| Compound | Theory | Remark | n (λ = 1550 nm) |
|---|---|---|---|
| glassy germanium-arsenic-tellurium-selenium (37 at.% Ge, 28 at.% As, 5 at.% Te and 30 at.% Se) | r²SCAN with HSE06's shift | a learned potential made the glass | 3.895 |